Computed values

DFT-PBEsol run on wurtzite MgO, stress-free (remark: not checked against measurements; the wurtzite cell's phonons weren't tested) finished: energy relative to the rock-salt phase = 132.8 meV per formula unit
RPBE run on pseudomorphic Pd overlayer on W(110) at 1 ML coverage (remark: the added element's arrangement is assumed) finished: vacuum work function = 4.19 eV
r2SCAN + Landauer transport run on B substituting for Si at the (101) twin boundary in C54 TiSi2, 2.49 solute atoms per nm², with a the shortest axis and c the longest (remark: this method missed its lab check on pure metals' clean boundaries; may not be converged) finished: ΔγGB (specific resistance change from the clean GB) = -0.038 fΩ m², RA = 0.944 fΩ m², average electron reflection coefficient = 37.8 %, area-normalized Landauer conductance = 0.4003 ×10¹⁵ S/m²
binary-encounter-Bethe (BEB) theory on Hartree-Fock orbitals with an ωB97M-V threshold run on gaseous SiO(OH)2, name: dihydroxooxosilicon (remark: not checked against measurements) finished: peak total electron-impact ionisation cross-section = 7.38 Å², incident electron energy at maximum ionization cross section = 92 eV
ωB97M-V//ωB97X-D3(BJ) run on gaseous WF2Cl3, name: trichlorodifluorotungsten finished: E(cation//cation) − E(cation//neutral) = -0.58 eV, ΔE for anion relaxation from the neutral equilibrium structure = -0.41 eV
r2SCAN ΔSCF on r2SCAN+rVV10 geometries run on β-Si3N4(0001) surface with 6.0 NH2 and 6.0 NH groups per nm², C atom (in C7H14HfN3; bonded to 3 H and N; one of 2 alike) of the adsorbed product of the step N-Hf(C5H5)(NMe2)2* + N2H4 → N-Hf(C5H5)(NMe2)(NHNH2)* + HNMe2 (earlier: HfCp(NMe2)3 binds at N-H and loses NMe2 as HNMe2), coverage = 0.67/nm2 (remark: its lab check passed, but had no case like this; the product may have lower forms) finished: C 1s XPS binding energy referred to the vacuum level of the surface before adsorption and calibrated to a single measured peak = 289.63 eV
r2SCAN+rVV10 run on Rh self-adatom on Rh(111) with 25 at.% Ni in the outermost layer (remark: this method missed its lab check on metal adatoms; functionals disagree on its spin; the added element's arrangement is assumed) finished: Eb of the adatom relative to the free atom (negative = bound) = -4.293 eV
r2SCAN ΔSCF on r2SCAN+rVV10 geometries run on clean, distorted cubic TaN(100) surface, C atom (bonded to O and Mo, and to 2 Ta of the surface; one of 2 alike) of intact adsorbed Mo(CO)6, coverage = 0.65/nm2 (remark: its lab check passed, but had no case like this; the thin slab distorts; the surface is metastable, as it has a lower form; the slab is probably too thin, so it may be 0.4 eV off) finished: binding energy of the C 1s photoemission line (zero at the Fermi level, calibrated using one measured line) = 284.35 eV